Q: What does r²SCAN give for C10H10N2O8 (P-1)?
A: The r2SCAN band gap without spin-orbit coupling is 2.67 eV.

Task: estimate the r²SCAN result for ilmenite-type LiNbO3 (R-3).
Answer: r2SCAN band gap without spin-orbit coupling 4.42 eV
As measured, LiNbO3 (R3c) has an optical gap of 3.8 eV (optical absorption).

Task: estimate the r²SCAN result for Sr2Sn3O8 (#186).
Answer: r2SCAN band gap without spin-orbit coupling 2.57 eV

Q: What does r²SCAN give for MgHfO3 (#62)?
A: The r2SCAN band gap without spin-orbit coupling is 5.18 eV.

Q: What does r²SCAN give for ZnMo2O7 (#4)?
A: The r2SCAN band gap without spin-orbit coupling is 3.74 eV.

Q: What does r²SCAN give for SrPdF6 (#166)?
A: The r2SCAN band gap without spin-orbit coupling is 2.47 eV.

Task: estimate the r²SCAN result for C16H12N2O (#2).
Answer: r2SCAN band gap without spin-orbit coupling 2.97 eV

Task: estimate the r²SCAN result for BaMgGeSe4 (P21/m).
Answer: r2SCAN band gap without spin-orbit coupling 1.56 eV

Task: estimate the r²SCAN result for TiSn4O10 (#2).
Answer: r2SCAN band gap without spin-orbit coupling 2.61 eV

Q: What does r²SCAN give for Sr2BiSbO6 (#12)?
A: The r2SCAN band gap without spin-orbit coupling is 2.57 eV.

Task: estimate the r²SCAN result for Ca2IBr3 (#166).
Answer: r2SCAN band gap without spin-orbit coupling 4.40 eV

Task: estimate the r²SCAN result for PbYCuO3 (#63).
Answer: r2SCAN band gap without spin-orbit coupling 2.21 eV

Q: What does r²SCAN give for C12H14BrNO2 (#4)?
A: The r2SCAN band gap without spin-orbit coupling is 2.97 eV.

Q: What does r²SCAN give for C14H8N2O8 (#2)?
A: The r2SCAN band gap without spin-orbit coupling is 2.58 eV.

Q: What does r²SCAN give for CsCdP3O9 (#62)?
A: The r2SCAN band gap without spin-orbit coupling is 5.27 eV.

Q: What does r²SCAN give for Rb2CdHf3O8 (R3m)?
A: The r2SCAN band gap without spin-orbit coupling is 3.87 eV.

Task: estimate the r²SCAN result for C18H6S3 (#4).
Answer: r2SCAN band gap without spin-orbit coupling 2.67 eV

Task: estimate the r²SCAN result for CaPb(CO3)2 (#148).
Answer: r2SCAN band gap without spin-orbit coupling 4.63 eV

Task: estimate the r²SCAN result for CaAg6Cl8 (P-3).
Answer: r2SCAN band gap without spin-orbit coupling 2.28 eV

Q: What does r²SCAN give for Sr3SiO5 (#130)?
A: The r2SCAN band gap without spin-orbit coupling is 4.65 eV.

Q: What does r²SCAN give for Na2GeAs2 (#72)?
A: The r2SCAN band gap without spin-orbit coupling is 0.60 eV.

Q: What does r²SCAN give for K2WO2(P2O7) (C2/c)?
A: The r2SCAN band gap without spin-orbit coupling is 4.30 eV.

Task: estimate the r²SCAN result for PtSiS (#29).
Answer: r2SCAN band gap without spin-orbit coupling 1.45 eV

Q: What does r²SCAN give for KTl3In2Br6 (#12)?
A: The r2SCAN band gap without spin-orbit coupling is 2.23 eV.